| formula | case | functional | change in the cell's outward dipole (after the step, with any gaseous product gone, from the surface before the step) [e Å] |
|---|---|---|---|
| otherwise passivated Si(001)-(2×1):Cl surface | reaction Br* + H* → HBr(g) (recombinative desorption) at the two atoms of one dimer (Si-Br and Si-H), 2.36 nm² supercell | r2SCAN+rVV10 | 0.00 |